Formula & Case & Method & Remark & Result \\
\hline
unpassivated a-HfO$_{2}$ slab without adsorbates & reaction Ru(tmm)(CO)3 → Ru(tmm)(CO)2* + CO (Ru(tmm)(CO)3 = tricarbonyl(trimethylenemethane)ruthenium) at a full inhibitor layer of aniline (bound by aniline → C6H6N* + H*; 1.7 per nm²), less one molecule per cell,, in-plane cell area 1.19 nm² & r2SCAN+rVV10 & one patch of a glass that a learned potential made; the reference layer relaxed to a lower form & partial charge of the reacting O atom at the transition state from Bader analysis -1.31 e; partial charge of the reacting Ru atom at the transition state from Bader analysis 0.82 e; partial charge of the reacting C atom at the transition state from Bader analysis 1.16 e \\
amorphous SiO2 with 4.1 OH per nm² & reaction O-H* + GaMe3 → O-GaMe2* + CH4 (GaMe3 = trimethylgallium) at a full inhibitor layer of (dimethylamino)trimethylsilane (bound by SiMe3(NMe2) + H* → SiC3H9* + C2H7N; 2.8 per nm²), less one molecule per cell,, 1.45 nm² cell & r2SCAN+rVV10 & one patch of a glass that a learned potential made; the slab has a lower form & partial charge of the reacting O atom at the transition state from Bader analysis -1.49 e; partial charge of the reacting H atom at the transition state from Bader analysis 0.51 e; partial charge of the reacting Ga atom at the transition state from Bader analysis 1.44 e; partial charge of the reacting C atom at the transition state from Bader analysis -0.47 e \\